compound; symmetry; case; method; remark; highest phonon wavenumber at q = 0 (without LO–TO splitting) [1/cm]
hexagonal C6N6O3; P63/m, No. 176; P = 2 GPa; r²SCAN+D3(BJ); without LO-TO splitting; 2275